With r2SCAN meta-GGA, we obtain for a (110)-oriented NaSi2N3 surface (space group Cmc2_1, #36) a VBM depth below vacuum of 4.54 eV.
Calculations on Sb11S18 (space group P1, #1) with r²SCAN+rVV10 yield an atomic volume of 25.4 Å³ per atom.
With r2SCAN meta-GGA, we obtain for a (01-1)-oriented La8LuSc7SbAsSe12S8Br2 surface (space group P1, #1) a surface formation energy of 0.63 J m⁻².
With HSE06 hybrid DFT, we obtain for Mg3AsN (space group I4/mcm, #140) a computed smallest direct band-gap energy Eg,dir of 2.24 eV and a computed band gap with SOC of 2.17 eV.